Computed values

V5Au (space group Cmmm) | HISS | theoretical VBM–CBM gap: 0.00 eV
Ca3AgMg2 (space group P4/mmm), constrained to the Ca3AgIn2 lattice | HSE06 | theoretical VBM–CBM gap: 0.00 eV
In4BiSb2Se (space group I-42m), under biaxial strain of +2% in the (100) plane | r²SCAN | theoretical VBM–CBM gap: 0.00 eV
half-Heusler HfPtGe (space group F-43m), under biaxial strain of +2.4% in the (111) plane | r²SCAN | theoretical VBM–CBM gap: 1.00 eV
LaAg2Al2 (space group I4/mmm), at 3 GPa | LAK | theoretical VBM–CBM gap: 0.00 eV
Cd2HfO4 (space group C2/m) | HISS+SOC | theoretical VBM–CBM gap: 4.11 eV
Ti4PAsBiSb (space group P2/m) | HISS+SOC | theoretical VBM–CBM gap: 0.00 eV
Cs3RbNa2P2 (space group P3m1) | HSE06 (remark: doubtful: it relaxed to a cell whose proportions differ from the given one's by over 8%) | theoretical VBM–CBM gap: 0.70 eV
Ga7As6P (space group I-4m2) | PBEsol | theoretical VBM–CBM gap: 0.59 eV
Sc2AlGaN4 (space group C2/m) | HSE06 | theoretical VBM–CBM gap: 2.29 eV
CdHfF6 (space group Fm-3m) | r²SCAN (remark: doubtful: two programs disagree under PBEsol) | theoretical VBM–CBM gap: 6.69 eV
W4Ag (space group I4/m) | r²SCAN | theoretical VBM–CBM gap: 0.00 eV
NbTi4Mo (space group P3m1) | HSE06 | theoretical VBM–CBM gap: 0.00 eV
MgAg2SiSe4 (space group I-4) | PBEsol | theoretical VBM–CBM gap: 1.03 eV
AgTlTe (space group Pnma) | HSE06 | theoretical VBM–CBM gap: 1.12 eV
ordered AlP0.5As0.5 (space group P-4m2), ε_[001] = +2.4%, uniaxial | r2SCANh | theoretical VBM–CBM gap: 1.95 eV
Lu2In2S (space group R-3m), on the lattice of Sc2In2S | r²SCAN | theoretical VBM–CBM gap: 0.00 eV
Fr4Na4Te3Se (space group I4mm) | HSE06 | theoretical VBM–CBM gap: 2.39 eV
InGaPAs (space group Pmm2) | r²SCAN | theoretical VBM–CBM gap: 0.79 eV
RbScTe2 (space group R-3m) | MS2 | theoretical VBM–CBM gap: 1.21 eV
LaAsO3 (space group R3m) | r2SCANh | theoretical VBM–CBM gap: 5.19 eV
Ag2H6N2IBr (space group Pm) | HSE06 | theoretical VBM–CBM gap: 3.32 eV
SrPdNi (space group Imma) | vdW-DF3-opt1 | theoretical VBM–CBM gap: 0.00 eV
InAl3Ga2N6 (space group Cm), +1.5% biaxial strain in the (001) plane | HSE06 | theoretical VBM–CBM gap: 3.50 eV